Computed values

Formula	Symmetry	Functional	Result
Ni3CuAl4	P4/mmm	GGA-PBEsol	density of electronic states g(E) within roughly 0.2 eV on either side of the Fermi level 0.303 states/eV per atom
P₂Se₃	R-3m, #166	r²SCAN+rVV10	volume per atom 21 Å^3/atom